Calculated properties

When thermal ALD of iridium from (ethylcyclopentadienyl)(1,3-cyclohexadiene)iridium(I) and CH₃CH₂OH on Ir(111) (doses: 10 Pa for 2 s then 100 Pa for 10 s, with 5 s purges, chd: 1,3-cyclohexadiene) is calculated with a mean-field microkinetic model on RPBE//rev-vdW-DF2 (worse than guessing on published processes) (remark: this model missed its lab check; the model has no sink for the precursor's carbon, so any that stays limits growth; no growth of Ir, with solid C favoured; that may be false, as this functional puts deposition too far uphill), the net Ir gain per ALD cycle at a substrate temperature of 400 °C is 0.00 atoms/nm².